When Pd2Au3CuIn3 [P-62m] (pressure: 5 GPa) is calculated with DFT (PBEsol), the volume per atom is 16.5 Å3/atom.

We ran r²SCAN-L on InGa6N7 [R3m] and found that its calculated E_g (direct) is 0.819 eV.

We ran r2SCAN meta-GGA on ordered Cd0.5Zn0.5S0.5Se0.5 [R3m] (+1.12% shear, axes [1-100] and [0001]) and found that its ⟨d_NN⟩ is 2.438 Å, its shortest S nearest-neighbour distance is 2.322 Å and its largest S–ligand distance in the first coordination shell is 2.524 Å.

When CoPtPdSi3 [P4mm] (at 10 GPa) is calculated with DFT-LDA, the near-Fermi-level density of states (DOS, window half-width ≈ 0.2 eV) is 0.484 states/eV per atom.

We ran HSE06 hybrid DFT on Cs3MnO4 [I-42m] and found that its calculated band-gap energy is 3.63 eV.

We ran r2SCAN meta-GGA on IrAg2Cu2Al5 [Cm] and found that its volume per atom is 15.5 Å3/atom.

When Fe2N [P-3m1] is calculated with SCAN (remark: doubtful: it includes the strain energy of another functional's geometry), the formation energy from the elements is 0.06 eV per atom. In experiments on Fe2N (ζ orthorhombic, Pbcn), the formation enthalpy is -0.9 kcal/mol.

When Ca2MoO4 [I4/mmm] (lattice fixed to that of Sr2MoO4) is calculated with PBEsol+DMFT, the largest long-lived d-shell local moment in the paramagnetic state is 0.794 Bohr magnetons, the largest instantaneous d-electron local moment is 1.833 Bohr magnetons and the quasiparticle mass renormalisation is 1.944.

When CoNiCu3 [Imm2] is calculated with DFT (PBEsol), the formation energy from the elements is 0.11 eV per atom.

We ran HSE06 hybrid DFT on Ga2Al2BAs5 [Cm] (Cm ordering, 58% unlike pairs) and found that its calculated band-gap energy is 1.51 eV.

We ran BEEF-vdW on Mn4Pt2LiCu [C222] (remark: doubtful: it includes the strain energy of another functional's geometry) and found that its formation energy from the elements is -0.27 eV per atom.

When Ta7W [Cmmm] is calculated with PET-MAD-S 1.6 (machine-learned potential), the incompressibility is 145 GPa.